Calculated properties

With rev-vdW-DF2, we obtain for CH<sub>3</sub>NH<sub>2</sub> adsorbed on the Rh (111) facet a closest N(ads)–Rh(surf) contact of 2.14 Å, a C-H bond length of the adsorbed species of 1.10 Å, a C-N bond length of the adsorbed species of 1.48 Å and a N-H bond length of the adsorbed species of 1.03 Å.